First-principles data

HfO2(010) [Pbca] grown on rhombohedral TeO3(01-12)
functional: r2SCAN+rVV10 with HSE06 band edges
valence offset (film less substrate): 1.16 eV
conduction offset (film less substrate): 4.03 eV

Pbam PbZrO3(001) on I41/a BaWO4(001)
functional: r2SCAN+rVV10 with HSE06 band edges
valence offset (film less substrate): 2.28 eV
conduction offset (film less substrate): -0.401 eV

cubic Mg3P2(110) grown on cubic ZnGa2O4(110)
functional: r2SCAN+rVV10 with HSE06 band edges
valence offset (film less substrate): 2.39 eV
conduction offset (film less substrate): 0.199 eV

rhombohedral LaAlO3(11-20) grown on cubic AlSb(110)
functional: r2SCAN+rVV10 with HSE06 band edges
valence offset (film less substrate): -3.73 eV
conduction offset (film less substrate): -0.0425 eV

cubic Ge(111) grown on cubic ThO2(111)
functional: r2SCAN+rVV10 with HSE06 band edges
valence offset (film less substrate): 2.10 eV
conduction offset (film less substrate): -3.26 eV

F-43m GaAs(110) on P63/mmc MgMoN2(10-12)
functional: r2SCAN+rVV10 with HSE06 band edges
valence offset (film less substrate): -0.493 eV
conduction offset (film less substrate): -0.466 eV

orthorhombic SiSe2(010) grown on orthorhombic MoO3(100)
functional: r2SCAN+rVV10 with HSE06 band edges
valence offset (film less substrate): 2.56 eV
conduction offset (film less substrate): 2.02 eV

rhombohedral Ba3Nb2O8(0001) grown on hexagonal MoTe2(0001)
functional: r2SCAN+rVV10 with HSE06 band edges
valence offset (film less substrate): -0.992 eV
conduction offset (film less substrate): 3.99 eV

trigonal MgBe2N2(10-11) grown on cubic MgO(100)
functional: r2SCAN+rVV10 with HSE06 band edges
valence offset (film less substrate): 2.67 eV
conduction offset (film less substrate): 1.41 eV

monoclinic HfSe3(001) grown on orthorhombic BaPdS2(110)
functional: r2SCAN+rVV10 with HSE06 band edges
valence offset (film less substrate): -0.293 eV
conduction offset (film less substrate): -0.669 eV

rhombohedral LiRhO2(10-14) grown on cubic BaSnO3(100)
functional: r2SCAN+rVV10 with HSE06 band edges
valence offset (film less substrate): 1.64 eV
conduction offset (film less substrate): 2.44 eV

cubic BaSe(100) grown on tetragonal MgGeP2(110)
functional: r2SCAN+rVV10 with HSE06 band edges
valence offset (film less substrate): -0.289 eV
conduction offset (film less substrate): 0.293 eV

orthorhombic Ag2BaSnS4(010) grown on rhombohedral InSe(0001)
functional: r2SCAN+rVV10 with HSE06 band edges
valence offset (film less substrate): 0.503 eV
conduction offset (film less substrate): 0.699 eV

TiO2(110) [P42/mnm] grown on tetragonal MgF2(110)
functional: r2SCAN+rVV10 with HSE06 band edges
valence offset (film less substrate): 2.92 eV
conduction offset (film less substrate): -3.33 eV

cubic Sc4C3(110) grown on cubic Ge(110)
functional: r2SCAN+rVV10 with HSE06 band edges
valence offset (film less substrate): 0.162 eV
conduction offset (film less substrate): 0.460 eV

hexagonal LaSeF(10-10) grown on tetragonal CaHCl(001)
functional: r2SCAN+rVV10 with HSE06 band edges
valence offset (film less substrate): 0.890 eV
conduction offset (film less substrate): -1.58 eV

Immm LiC(101) on Fm-3m NaCl(100)
functional: r2SCAN+rVV10 with HSE06 band edges
valence offset (film less substrate): 1.39 eV
conduction offset (film less substrate): -0.654 eV

monoclinic Ba2Bi2O5(100) grown on orthorhombic Cu2CdSiS4(010)
functional: r2SCAN+rVV10 with HSE06 band edges
valence offset (film less substrate): -0.560 eV
conduction offset (film less substrate): -0.189 eV

cubic AlAs(110) grown on monoclinic In6S7(100)
functional: r2SCAN+rVV10 with HSE06 band edges
valence offset (film less substrate): -0.816 eV
conduction offset (film less substrate): 0.459 eV

cubic AgCl(110) grown on tetragonal CuGaSe2(110)
functional: r2SCAN+rVV10 with HSE06 band edges
valence offset (film less substrate): -1.20 eV
conduction offset (film less substrate): -0.200 eV

orthorhombic SrTa2O6(100) grown on rhombohedral BiFeO3(11-20)
functional: r2SCAN+rVV10 with HSE06 band edges
valence offset (film less substrate): -1.10 eV
conduction offset (film less substrate): 0.323 eV

P-4m2 AlInP2(100) [zincblende (110)] on Fm-3m NaCl(100), fit 2
functional: r2SCAN+rVV10 with HSE06 band edges
valence offset (film less substrate): 3.01 eV
conduction offset (film less substrate): -1.49 eV

trigonal MgAl2C2(10-11) grown on hexagonal CdS(10-10)
functional: r2SCAN+rVV10 with HSE06 band edges
valence offset (film less substrate): 1.63 eV
conduction offset (film less substrate): 1.96 eV

rhombohedral RbNdO2(0001) grown on hexagonal MoS2(0001)
functional: r2SCAN+rVV10 with HSE06 band edges
remark: 4f levels left out
valence offset (film less substrate): 0.452 eV
conduction offset (film less substrate): 3.80 eV

R-3m KTbS2(10-14) on P3221 SiO2(10-10)
functional: r2SCAN+rVV10 with HSE06 band edges
remark: 4f levels left out
valence offset (film less substrate): 2.50 eV
conduction offset (film less substrate): -2.23 eV

rhombohedral GeTe(11-20) grown on tetragonal HfSiO4(100)
functional: r2SCAN+rVV10 with HSE06 band edges
valence offset (film less substrate): 4.56 eV
conduction offset (film less substrate): -2.03 eV

Cmc21 Zn2PN3(100) on P42/mnm SnO2(100)
functional: r2SCAN+rVV10 with HSE06 band edges
valence offset (film less substrate): 2.48 eV
conduction offset (film less substrate): 3.84 eV

P63/mmc MnTe(10-10) on P63mc PbI2(0001) [4H polytype]
functional: r2SCAN+rVV10 with HSE06 band edges
valence offset (film less substrate): 1.30 eV
conduction offset (film less substrate): 0.168 eV

InSe(0001) [P-6m2] grown on rhombohedral Ge4As2Te7(0001)
functional: r2SCAN+rVV10 with HSE06 band edges
valence offset (film less substrate): -1.08 eV
conduction offset (film less substrate): -0.140 eV

cubic CdSe(110) grown on cubic LaAlO3(110)
functional: r2SCAN+rVV10 with HSE06 band edges
valence offset (film less substrate): 1.99 eV
conduction offset (film less substrate): -1.49 eV

cubic CdF2(110) grown on orthorhombic Ta3N5(001)
functional: r2SCAN+rVV10 with HSE06 band edges
valence offset (film less substrate): -2.64 eV
conduction offset (film less substrate): 0.347 eV

trigonal Se(10-10) grown on rhombohedral B(10-11)
functional: r2SCAN+rVV10 with HSE06 band edges
valence offset (film less substrate): -0.0228 eV
conduction offset (film less substrate): -0.501 eV